Simulation summary

Compound & Space group & Functional & Result \\
\hline
Ti3WN4 & Pm-3m & r2SCAN & mean atoms-in-molecules (AIM) basin volume for Ti 7.7 Å³; mean atoms-in-molecules (AIM) basin volume for W 11.1 Å³; mean atoms-in-molecules (AIM) basin volume for N 10.7 Å³ \\
Li2SrPbCl6 & R3 & r²SCAN+rVV10 & average net Bader charge per Li atom 0.91 e; average net Bader charge per Sr atom 1.65 e; average net Bader charge per Pb atom 1.35 e; average net Bader charge per Cl atom -0.80 e \\